Calculated properties

Calculations on TcSc₃(21-32) (P6₃/mmc) with r2SCAN+rVV10 (remark: perhaps lowered by a distortion) yield a specific surface energy of 1.37 J/m². Calculations on α-germanium telluride (R3m) with r2SCAN+D4 yield a theoretical Eg of 0.57 eV. Measurements on GeTe (R3m) find an optical gap of 0.5 eV.